Simulation summary

crystal  system  method  remark  result
vacuum-separated Hf0.5Zr0.5O2 (110) slab containing 8 cation layers and constructed from the monoclinic structure (space group P21/c)  interleaved Hf and Zr planes, each face modified by 2 replacement(s) of one O with 2 F per 38 Å² cell  r2SCAN+rVV10  not checked against measurements  mean bond length of F bound to 1 cation (at the face with the lower vacuum level) 1.89 Å; mean Bader charge of F bound to 1 cation (at the face with the lower vacuum level) -0.66 e; mean bond length of F bound to 2 cations (at the face with the lower vacuum level) 2.14 Å; mean Bader charge of F bound to 2 cations (at the face with the lower vacuum level) -0.77 e; mean bond length of F bound to 3 cations (at the face with the lower vacuum level) 2.24 Å; mean Bader charge of F bound to 3 cations (at the face with the lower vacuum level) -0.77 e
unsupported (101) nanosheet comprising 2 cationic layers of t-HfO2 (P42/nmc)  (a, b, c) = (3.6, 3.6, 5.2) Å for indexing, 2:1 F-for-O exchange on both faces, 4 O replaced per face per 45 Å² cell  r2SCAN+rVV10  not checked against measurements; the film left that phase as it relaxed, and what it became depends on the search; the phase may yet survive in DFT  mean bond length of F bound to 1 cation (at the surface) 1.88 Å; mean Bader charge of F bound to 1 cation (at the surface) -0.65 e; mean bond length of F bound to 2 cations (at the surface) 2.14 Å; mean Bader charge of F bound to 2 cations (at the surface) -0.75 e; mean bond length of O bound to 3 cations (at the surface) 2.08 Å; mean Bader charge of O bound to 3 cations (at the surface) -1.28 e